Relaxed structures from a DFT study of the ligand transfer F* + Ga(NMe2)3 → NMe2* + GaF(NMe2)2, which hands NMe2 to a top Hf atom (originally bonded to 5 F and 1 O) on amorphous HfO2 with 6.7 F per nm²

They can include metastable forms and reference structures, such as a clean host or a free molecule. Learned potentials proposed many of the starting structures, and made any amorphous part.

A slab (C6F8GaH24Hf28N3O55), relaxed in r2SCAN+rVV10 with the first 49 atoms held:
125
Lattice="11.0452 0 0 -0.3012 10.8186 0 0 0 30" pbc="T T F"
H 3.936 6.808 6
O 4.147 7.473 6.655
H 0.503 1.544 7.021
H 2.618 3.776 7.005
O 1.034 0.885 7.479
O 1.971 3.436 7.627
H 6.892 8.544 7.691
O 1.544 9.102 7.87
O 9.528 8.735 8.066
Hf 3.057 7.979 8.209
H 4.377 10.627 8.22
O 2.018 6.307 8.3
O 4.565 9.685 8.312
O 6.901 8.257 8.61
Hf -0.088 9.996 8.559
O 10.165 4.413 8.75
Hf 2.333 1.742 8.914
O 4.261 1.958 8.916
Hf 1.026 4.792 8.981
H 6.879 6.044 8.958
O 9.872 0.572 9.287
O 6.962 5.309 9.578
O 7.571 2.533 9.751
Hf 8.725 8.243 9.782
O 1.72 0.124 9.932
Hf 5.617 9.168 10.042
O 1.548 3.061 10.13
Hf 8.717 4.309 10.109
O 3.958 7.954 10.117
Hf 5.618 2.347 10.356
O 9.403 6.454 10.389
O 10.53 9.066 10.431
O 5.564 0.263 10.567
Hf 8.797 1.012 10.78
O 7.66 9.826 10.836
O 0.983 5.385 10.872
O 5.046 4.194 10.951
O 6.887 7.56 10.973
O 9.74 2.813 11.216
Hf 6.206 5.764 11.69
O 1.466 8.172 11.661
Hf 0.733 10.249 11.7
Hf -0.152 6.857 11.828
Hf 0.517 3.438 11.92
O 7.726 4.499 11.956
O 4.279 2.079 12.061
O 6.846 1.814 12.203
Hf 3.387 7.977 12.179
O 5.192 9.052 12.168
O 9.97 0.185 12.249
O 0.995 1.507 12.353
O 4.186 6.146 12.365
O 10.291 5.045 12.609
O 2.784 10.189 12.57
Hf 5.16 0.307 12.655
Hf 7.38 8.72 12.745
Hf 4.021 3.962 12.801
O 9.406 8.118 12.801
O 2.034 4.131 13.187
O 6.85 6.846 13.399
O 6.693 10.455 13.534
Hf 7.369 3.164 13.627
O 5.766 4.371 13.656
O 0.433 9.9 13.719
O 0.393 6.862 13.93
Hf 10.753 1.075 13.979
O 2.965 8.108 14.233
O 8.806 1.774 14.301
O -0.051 3.156 14.25
O 4.402 0.196 14.546
O 3.77 2.801 14.545
Hf 10.279 5.132 14.591
Hf 10.142 8.598 14.742
Hf 2.227 10.118 14.747
O 8.293 4.732 14.762
O 7.914 8.675 14.912
O 1.53 1.205 15.038
Hf 1.901 3.342 15.128
Hf 7.877 0.209 15.221
O 6.447 1.836 15.172
Hf 7.492 6.625 15.251
O 9.579 10.511 15.311
O 3.277 5.249 15.403
Hf 1.896 6.866 15.396
O 9.486 6.817 15.628
F 5.522 7.22 15.803
Hf 4.567 1.655 15.942
O 0.814 5.037 15.859
O 0.936 8.622 15.871
F 6.03 10.212 16.486
F 3.001 10.805 16.634
F 5.201 3.651 16.667
Hf 4.633 5.583 16.797
F 2.829 2.688 16.887
F 6.802 5.617 16.947
F 3.155 7.154 17.043
H 9.263 2.701 17.07
H 7.508 2.837 17.238
N 8.299 0.89 17.548
H 10.396 0.577 17.593
C 8.397 2.36 17.648
F 5.349 1.343 17.927
H 9.142 10.01 18.118
Ga 6.714 0.095 18.216
C 9.505 0.282 18.151
H 4.263 9.172 18.483
H 8.538 2.684 18.686
N 4.214 5.381 18.768
H 6.018 4.29 18.959
H 2.386 6.384 19.017
H 9.627 0.596 19.194
C 4.781 9.005 19.43
N 6.101 9.618 19.42
C 5.116 4.524 19.527
C 3.051 5.716 19.562
H 4.874 7.92 19.565
H 4.636 3.572 19.794
H 2.488 4.813 19.84
H 4.148 9.398 20.238
H 5.428 5.02 20.457
H 3.344 6.217 20.496
H 7.817 9.906 20.6
C 6.825 9.455 20.661
H 6.958 8.388 20.879
H 6.3 9.901 21.519
